r2SCAN+rVV10 run on monoclinic LaCuSe₂ (P2₁/c) finished: E_form = -1.55 eV per atom
OFR2 run on tetragonal ZrMoN (P4/nmm) finished: E_form = -1.28 eV per atom
hybrid DFT (HSE06) run on tetragonal β-Bi₂O₃ finished: E_form = -1.10 eV per atom; vs lab value: Bi2O3 (P21/c): formation enthalpy -573.9 kJ/mol
r2SCAN+rVV10 run on hexagonal UIrAl (P6̄2m) finished: E_form = -0.75 eV per atom
r2SCANh run on CaMg12Zn23O36 (Cm) finished: E_form = -2.09 eV per atom
DFT (r2SCAN) run on monoclinic YZr₄N₅ (C2/m) finished: E_form = -1.94 eV per atom
hybrid DFT (HSE06) run on orthorhombic Ba₁₆Cu₃₂O₃₁Se (Imm2) finished: E_form = -1.40 eV per atom
DFT (r2SCAN) run on cubic Sb (Fm3̄m), ISPIN = 1 finished: E_form = 0.47 eV per atom; vs lab value: Sb (amorphous, IV, explosive): formation enthalpy 0.11 eV/atom (298 K, relative to crystalline Sb III)
DFT (r2SCAN) run on triclinic Mn₂Fe₃Al₄ (P1) finished: E_form = -0.23 eV per atom
r2SCAN+rVV10 run on tetragonal ZrSiO₄ (I4₁/amd) finished: E_form = -3.48 eV per atom; vs lab value: formation enthalpy -2033.4 kJ/mol, or -3.5125 eV/atom (zircon, 298 K)
hybrid DFT (HSE06) run on Ca4In6O13 (Iba2) finished: E_form = -2.03 eV per atom
DFT (r2SCAN) run on tetragonal Ca₂LaAgF₈ (I4/mmm) finished: E_form = -3.78 eV per atom
DFT (r2SCAN) run on Ba7Au4P (Cm) finished: E_form = -0.76 eV per atom
r2SCANh run on CaLa12Ag3Ge4S28 (P3) finished: E_form = -1.85 eV per atom
r2SCAN+rVV10 run on orthorhombic Sc₅Se₃ (Pnma) finished: E_form = -1.28 eV per atom
DFT (PBEsol) run on orthorhombic Hf₃Co (Cmcm) finished: E_form = -0.23 eV per atom
DFT (r2SCAN) run on tetragonal Ta₄CoGe (P4/mcc) finished: E_form = -0.30 eV per atom
r2SCAN+rVV10 run on monoclinic HgAu₂SnSeS₃ (Cm) finished: E_form = -0.15 eV per atom
r2SCANh run on tetragonal MgTi₄N₅ (I4/m) finished: E_form = -1.83 eV per atom
HSE06+D3 run on tetragonal CuIn₃Sb₂Te₂ (P4̄m2) finished: E_form = -0.21 eV per atom
DFT (r2SCAN) run on Na2TiF5 (P21/c) finished: E_form = -3.35 eV per atom
r2SCAN+rVV10 run on tetragonal MgIn₂SnAs₄ (I4̄2m) finished: E_form = -0.38 eV per atom
r2SCAN+U run on Mg7RhMo16O32 (I-42m) finished: E_form = -2.15 eV per atom
DFT (r2SCAN) run on monoclinic NaGeSbO₅ (C2/c) finished: E_form = -1.81 eV per atom